{"compound": "initially bare Mo(100), then modified (added F: 20.2 per nm²)", "system": "recoil ejection of F from the surface, kick along the outward normal to the F atom, which has 1 F-Mo bond to the surface and is outermost, 0.79 nm² cell at 0 K, one trajectory after a recoil of 6.081 eV", "method": "r2SCAN molecular dynamics", "outward normal displacement of F at t = 7.1 fs [angstrom]": 0.54, "outward normal displacement of F at t = 15.41 fs [angstrom]": 1.06, "outward normal displacement of F at t = 25.5 fs [angstrom]": 1.57, "outward normal displacement of F at t = 37.41 fs [angstrom]": 2.06, "outward normal displacement of F at t = 50.8 fs [angstrom]": 2.54}
{"compound": "dissociation of adsorbed AlH₂Br into AlH₂* and Br* on Al-terminated ZrAl₃(110) (D0₂₃ structure)", "method": "harmonic transition-state theory on optB88-vdW//rev-vdW-DF2", "remark": "the same calculation in rev-vdW-DF2 missed its lab check on barriers", "log10 kf(200 °C) in s⁻¹": 10.4, "log10 kf(300 °C) in s⁻¹": 10.8, "log10 kf(400 °C) in s⁻¹": 11.1, "lg(k_rev/s⁻¹) at 300 °C, site-normalised, unit coverages": 11.1, "log10 γ at 300 °C, γ = reaction probability per gas-surface collision": 0.0}
{"compound": "As1 Ga1", "system": "Sn-on-Ga substitution paired with H in an interstitial position, charge +1, spin 1/2, about C3v symmetry, nucleus: Sn with 4 As at 2.60 to 2.95 Å, part of the defect and with the most spin", "method": "HSE06 hybrid DFT", "remark": "this charge is never the stable one; the isotropic part lacks core polarization", "smallest-magnitude principal value of the ¹¹⁹Sn hyperfine tensor [MHz]": -3778, "intermediate-magnitude principal value of the ¹¹⁹Sn hyperfine tensor [MHz]": -3778, "largest-magnitude ¹¹⁹Sn A-tensor principal component [MHz]": -4648}
{"compound": "a (111) superlattice of rock-salt MgO and CaO", "system": "2 and 2 cation planes in turn, stress-free, space group R-3m", "method": "DFT (PBEsol)", "remark": "not checked against measurements", "calculated energy gap [eV]": 3.91}
{"compound": "m-HfO₂", "system": "Zr-on-Hf substitution paired with interstitial O, charge -1, spin 1/2, about C1 symmetry, nucleus: Zr with 8 O at 2.06 to 2.38 Å, part of the defect, 2.35 Å from the atom with the most spin", "method": "PBEsol on HSE06 geometries", "remark": "this charge is never the stable one; the isotropic part lacks core polarization", "anisotropic component (A∥ − A_iso)/2 of the ⁹¹Zr hyperfine tensor [MHz]": -0.36}
{"compound": "amorphous phase of MgSiO₃", "system": "reaction Si-O + H2 → Si-H + H-O of one molecule with one Si-O bond, for cleavage of an individual 1.65 Å Si–O bond chosen for a low-lying transition state, target Si bearing 4 O, departing O shared by 1 Si and 2 Mg at 93° and 113° to that bond", "method": "r2SCAN on r2SCAN+rVV10 geometries", "remark": "the same calculation in r2SCAN+rVV10 missed its lab check on reaction energies; a learned potential made the glass; other bonds change too; the search is unsure in glasses with a metal", "energy of reaction from the separated gas molecule and glass, negative when energetically favored [eV]": 1.20}
{"compound": "C1 Zr1", "space_group": "Fm3̄m", "system": "pure shear stress on the (111) plane in the [112̄] direction", "method": "r2SCAN meta-GGA", "volumetric strain at a shear strain of 1.4% [%]": 0.0, "volumetric strain at a shear strain of 3.5% [%]": 0.1, "volumetric strain at a shear strain of 7% [%]": 0.4, "volumetric strain at a shear strain of 10.5% [%]": 0.9, "volumetric strain at a shear strain of 14% [%]": 1.7}
{"compound": "shorted capacitor of wurtzite AlN (0001) on Pt(111) and under Ti-ended TiN(111)", "system": "8 cation planes thick, fcc Pt and rock-salt TiN strained to fit the film, abrupt single-domain model, polarized toward the top interface", "method": "TASK on r2SCAN+rVV10 geometries", "remark": "the same calculation in HSE06 missed its lab check; an electrode reconstructed", "electron barrier Φe at the interface with negative bound polarization charge [eV]": 4.36, "electron Schottky barrier height with polarization pointing toward the interface [eV]": 3.38, "hole Schottky barrier height with polarization pointing away from the interface [eV]": 1.62, "hole Schottky barrier height with polarization pointing toward the interface [eV]": 2.61}
{"compound": "sphalerite-type ZnS(110) with one H₂S for each top-layer Zn, one third of them dissociated into SH and H", "system": "adsorbed product of the step S-H* + AlMe3 → S-AlMe2* + CH4, adsorbate coverage of 0.82 per nm²", "method": "r2SCAN on r2SCAN+rVV10 geometries", "remark": "the surface is metastable, as it has a lower form; the product may have lower forms", "adsorption-induced vacuum level shift ΔE_vac (relative to the surface without adsorbate) [eV]": 0.13}
{"compound": "non-crystalline InGaZnO₄ formed by cooling at 3 kelvin per picosecond", "system": "O vacancy holding one H (charge 0; as H on metal; the missing O was bonded to 2 In and 1 Zn; nearest metals In at 1.9 Å, In at 2.1 Å, Zn at 2.1 Å, Ga at 3.3 Å and Zn at 3.4 Å)", "method": "HSE06 hybrid DFT", "remark": "not checked against measurements; a learned potential made the glass; it may ionize in a larger cell", "relative energy E_rel (zero at the mean of the two neighboring charge states, positive for a never-stable form) [eV]": 0.51}
{"compound": "gas-phase dissociation RuH(hfac)(CO)2 → RuH(CO)2 + hfac", "system": "hfac: hexafluoroacetylacetonato", "method": "r2SCAN-D4//ωB97X-D3(BJ)", "remark": "not checked against measurements", "bond dissociation energy (BDE) at 0 K [eV]": 4.91}
{"compound": "Mg1 Se8 Zn7", "space_group": "F4̄3m", "system": "P-on-Zn substitution, ordered-alloy host, Wyckoff position 24g, coordinated by 4 Se atoms (mean bond length 2.46 Å)", "method": "DD-RSH-CAM", "zero-phonon line (ZPL) for hole capture at q = 0 [eV]": 2.03, "dFC (hole capture, initial charge state 0) [eV]": 1.00, "mean phonon energy Eph for capture of a hole by the 0 charge state [meV]": 13, "lower-bound Huang-Rhys factor for capture of a hole by the defect with charge 0": 75.3, "classical energy barrier for hole capture by multiphonon emission at charge 0 [eV]": 0.26, "emission peak energy for radiative hole capture in charge state 0 [eV]": 1.03}